{"compound": "ScInS3", "space_group": "P-1", "method": "r²SCAN+rVV10", "total magnetic moment per atom [μB per atom]": 0.0}
{"compound": "K4Na2Si6O15", "space_group": "No. 15", "method": "r²SCAN", "total magnetic moment per atom [μB per atom]": 0.0}
{"compound": "KSn2Br5", "space_group": "I4/mcm", "system": "(001) surface", "method": "r²SCAN+rVV10", "CO adsorption energy with the functional used in this calculation [eV]": -0.25}
{"compound": "Ho5SiS4", "space_group": "No. 87", "method": "r²SCAN", "ΔEf [eV/atom]": -2.0}
{"compound": "alpha-PdBi2", "method": "r²SCAN+rVV10", "crystal density [g/cm^3]": 11.52, "formation energy ΔEcp relative to the most competing phases [meV/atom]": 9, "cohesive energy (E_coh) [eV/atom]": 3.37, "electronic density of states at the Fermi level N(EF) [per eV per atom]": 0.36, "measured": "density = 11.5 g/cm³ (froodite, synthetic, measured)"}
{"compound": "Ba4Bi2O", "space_group": "I4mm", "method": "r²SCAN+rVV10", "average volume per atom [Å^3/atom]": 37}
{"compound": "ScSnTe3", "space_group": "No. 11", "method": "r²SCAN+rVV10", "exfoliation energy (E_exf) [meV Å⁻²]": 19.0, "exfoliation energy without dispersion correction [meV Å⁻²]": 4.35}
{"compound": "Hf2Al (101)", "space_group": "No. 140", "method": "PBEsol", "work function Φ [eV]": 3.9}
{"compound": "NbV3O10", "space_group": "No. 115", "method": "HSE06", "calculated lowest direct bandgap [eV]": 2.61, "calculated band gap with SOC [eV]": 2.61}
{"compound": "tetragonal Na3SbS4", "space_group": "No. 114", "method": "r²SCAN", "ε_elec from r2SCAN": 4.39}
{"compound": "Cu3Nb2O8", "space_group": "No. 2", "method": "r²SCAN", "crystal elongation from the Wulff construction": 1.14, "flatness of the Wulff polyhedron": 1.34, "fraction of the Wulff shape covered by the predominant {hkl} family [%]": 13, "Wulff-shape surface energy Σγ_hkl A_hkl/ΣA_hkl [J/m2]": 0.88, "nanoparticle formation energy (size 5 nm) [eV/atom]": -1.800, "particle sphericity from the Wulff construction": 0.91}
{"compound": "CdZnTe2", "space_group": "I-42d", "system": "Bi on Te's site", "method": "the study of a defect (r²SCAN+rVV10, against HSE06's band edges, with one trapped carrier's self-interaction removed)", "defect formation energy for a midgap Fermi level, minimized over the allowed atomic chemical potentials [eV]": 0.85}
{"compound": "Sc3Mg2Tc", "space_group": "P-3m1", "system": "(10-12) surface", "method": "r²SCAN+rVV10", "surface formation energy [J/m2]": 1.4}
{"compound": "Zr3TiO", "space_group": "Pm-3m", "method": "r²SCAN+rVV10", "crystal density [g/cm^3]": 6.30, "formation energy ΔEcp relative to the most competing phases [meV/atom]": 77, "cohesive energy (E_coh) [eV/atom]": 6.33, "electronic density of states at the Fermi level N(EF) [per eV per atom]": 0.79}
{"compound": "V10BeSi2C3", "space_group": "No. 65", "system": "spin polarisation off", "method": "r²SCAN", "crystal density [g/cm^3]": 5.81, "cohesive energy (E_coh) [eV/atom]": 5.72, "electronic density of states at the Fermi level N(EF) [per eV per atom]": 0.379}
{"compound": "ZnInAlS4", "space_group": "No. 82", "method": "r²SCAN+rVV10", "total magnetic moment per atom [μB per atom]": 0.0}
{"compound": "La6Ir3Ag", "space_group": "No. 11", "method": "r²SCAN+rVV10", "shear modulus [GPa]": 15, "Young's modulus [GPa]": 42}
{"compound": "TlHg3Se2", "space_group": "No. 12", "method": "r²SCAN+rVV10", "total magnetic moment per atom [μB per atom]": 0.0}
{"compound": "CaFeF5", "space_group": "No. 14", "method": "r²SCAN+U", "largest atomic magnetic moment [μ_B]": 4.03, "magnetization [T]": 0.00, "E(lowest non-FM order) − E(FM) [meV per magnetic atom]": -36}
{"compound": "Ag3BiSe3", "space_group": "R3c", "method": "r²SCAN+rVV10", "calculated lowest direct bandgap [eV]": 1.25}
{"compound": "Ca4Mn2O7", "space_group": "No. 64", "method": "r²SCAN", "crystal elongation from the Wulff construction": 1.11, "flatness of the Wulff polyhedron": 1.131, "fraction of the Wulff shape covered by the predominant {hkl} family [%]": 35, "Wulff-shape surface energy Σγ_hkl A_hkl/ΣA_hkl [J/m2]": 0.94, "nanoparticle formation energy (size 5 nm) [eV/atom]": -2.717, "particle sphericity from the Wulff construction": 0.85}
{"compound": "Zn2GeSiN4", "space_group": "P21", "system": "(001) surface", "method": "r²SCAN", "surface formation energy [J/m2]": 2.0}
{"compound": "Sr24Hf5MoO36 (2-10)", "space_group": "No. 147", "method": "r²SCAN", "surface formation energy [J/m2]": 0.9}
{"compound": "Ti2AuAl (100)", "space_group": "No. 139", "method": "r²SCAN", "surface formation energy [J/m2]": 1.8}